Simulation summary

| compound | space group | system | theory | surface energy [J/m^2] |
|---|---|---|---|---|
| Mo1 W4 (010) surface | Fmmm | 4.5 Å thick | PBE | 3.0 |